Simulation summary

Compound  Space group  Case  Method  Remark  Result
amorphous InGaZnO4 (cooled at 270 K/ps)  -  Ga atom (bonded to 4 O; 3.75 Å from the defect) at an O vacancy (charge +2; the missing O was bonded to 1 In, 1 Ga and 1 Zn; nearest metals Zn at 1.7 Å, In at 2.1 Å, Ga at 2.9 Å, Zn at 3.2 Å and Zn at 3.5 Å)  DFT-r2SCAN  not checked against measurements; a learned potential made the glass; includes a lasting rearrangement of the glass; without the cell's charged background, about 0.2 eV higher per unit of positive charge; with the core hole its sign may differ  initial-state Ga 1s binding-energy shift (relative to its element's mean in the defect-free film) 0.28 eV; initial-state Ga 1s binding-energy shift (relative to the same atom without the defect) 0.22 eV
Al$_2$O$_3$ (amorphous)  -  reaction Al-O + H2 → Al-H + H-O of one molecule with one Al-O bond, at one 1.72 Å bond picked for a low transition state, with the attacked Al bonded to 4 O, and the leaving O to 3 Al at angles of 127° and 148° to the bond, at the transition state  r2SCAN+rVV10  a learned potential made the glass; other bonds change too; the attacked bond doesn't fully break; a higher saddle may lie on the way  imaginary wavenumber with the rest of the glass held still 267 cm-1; distance from the attacked Al to the leaving O 1.71 Å; distance from the attacked Al to the molecule's attacking H 2.46 Å; distance from the molecule's attacking H to the transferred H 1.10 Å; distance from the leaving O to the transferred H 1.15 Å
elementary step Al(CH3CH(CH2)CH3)2* + RuCl4* → Al(CH3CH(CH2)CH3)2Cl* + RuCl3* over RuAl(100) with Al termination  -  -  harmonic transition-state theory on r2SCAN+rVV10//rev-vdW-DF2  the same calculation in rev-vdW-DF2 missed its lab check on barriers; a bond is so stretched that an adsorbate may be little more than its pieces; the barrier may be too low, as DFT didn't follow the whole path  log10 of the backward rate constant in s⁻¹ (300 °C, per site at unit coverages) 3.7
3C-carborundum  -  -  PBEsol (partly with r2SCAN force constants) + Boltzmann transport (3- and 4-phonon scattering)  only informally compared with measurements  lattice thermal conductivity at 300 K (isotopically pure) 562 W/(m K)
romarchite (tin(II) oxide)  -  arsenic on the tin site  r2SCAN+rVV10  -  Bader charge of the As atom (defect charge +1) 1.66 e
ScRu2  P63/mmc  -  DFT-PBEsol  not checked against measurements  Fermi surface area summed over both spins 31.5 Å⁻²; mean Fermi velocity 3.33 ×10⁵ m/s; density of states at the Fermi level 1.09 states/(eV atom)
H-covered Ge(100)-p(2×1) with all dimers doubly occupied (one H per dimer Ge)  -  surface Ge atom (bonded to H and 3 Ge; level with the surface's top heavy atom; one of 8 alike)  r2SCAN+rVV10  -  bond length Ge-H 1.54 Å; shortest bond length Ge-Ge 2.45 Å; longest bond length Ge-Ge 2.50 Å
adsorbed NH on a bare monoclinic ZrO$_2$ ($\bar{1}$11) surface  -  coverage 0.75 per nm², intact  HSE06-D3//r2SCAN+rVV10  not checked against measurements  adsorption energy (negative if bound) -2.47 eV
clean Mo(110) surface  -  O atom (in C10H14CuO4; bonded to C and Cu, and to Mo of the surface) of the adsorbed product of the step Cu(acac)2 → Cu(acac)* + acac*, coverage 0.89 per nm²  RPBE ΔSCF on r2SCAN+rVV10 geometries  not checked against measurements; the product may have lower forms  core-level O 1s binding-energy shift (relative to O bonded to 2 H in gaseous H2O, after adding the adsorbate-free surface's work function) -4.15 eV
a-InGaZnO (In:Ga:Zn = 1:1:4)  -  metal with a share of the trapped electrons at an O vacancy holding one H (charge -1; with two electrons trapped on metals)  LAK on r2SCAN geometries  such values missed their lab check, which had only other elements; a learned potential made the glass; most sites may ionize in a larger cell; some sites include a lasting rearrangement of the glass; most sites are probably less stable than at charge +1  size of the quadrupole coupling C_Q of ¹¹⁵In (mean over 8 sites where that is In) 277 MHz; size of the quadrupole coupling C_Q of ¹¹⁵In (lowest of 8 sites where that is In) 136 MHz; size of the quadrupole coupling C_Q of ¹¹⁵In (highest of 8 sites where that is In) 467 MHz; scatter (1σ) of the size of the quadrupole coupling C_Q of ¹¹⁵In (over 8 sites where that is In) 112 MHz
α-quartz silicon(IV) oxide  -  boron on the silicon site, charge 0, spin 1/2, about C1 symmetry, nucleus: Si with 4 O at 1.61 to 1.62 Å, 4.18 Å from the atom with the most spin  DD-PBE0 on HSE06 geometries  -  net spin on the atom (in its Voronoi cell) 0.000 electrons
Pca2₁ ZrO$_2$ with 6.25% Ce on the cation sites  -  (001) film at -3% biaxial strain, one quasi-random Zr30Ce2O64 cell, uniform polarization reversal through the tetragonal structure  r2SCAN+rVV10  this method missed its lab check; real films switch at far lower fields  intrinsic coercive field from the path's steepest slope (forward) 9.7 MV/cm; intrinsic coercive field from the path's steepest slope (backward) 9.4 MV/cm
H interstitial in an amorphous Ga-Zn mixed oxide (Ga:Zn = 1:1 by moles of metal)  -  162-atom sample no. 3  HISS  a learned potential made the glass; not checked against measurements  transition level below conduction band (+1/-1, between each charge's most stable site, counting only the hydride at -1) 0.31 eV; transition level below conduction band (+1/-1, between each charge's most stable site) 0.31 eV
Rh  Fm-3m  Ge on Rh's site  r2SCAN + defect scattering theory  -  residual resistivity in the dilute limit 3.34 μΩ cm per at.%
surface reaction H$_2$(ad) → 2 H(ad) on Ir(111) with coadsorbed CO (5.8 nm⁻²)  -  1.03 nm² cell  rev-vdW-DF2  this method missed its lab check on clean surfaces' barriers; the saddle is mainly another motion than the bond's breaking; the clean surface's value is doubtful  energy of the transition state less that on the clean surface, both relative to the gas 0.04 eV
gas-phase reaction Ge(OEt)2 → Ge(OH)(OEt) + C2H4  -  -  transition-state theory on ωB97M(2)//PBE0-D3(BJ)  not checked against measurements  log10 of the high-pressure rate constant in s⁻¹ (200 °C) -16.0; log10 of the high-pressure rate constant in s⁻¹ (300 °C) -10.9; log10 of the high-pressure rate constant in s⁻¹ (400 °C) -7.2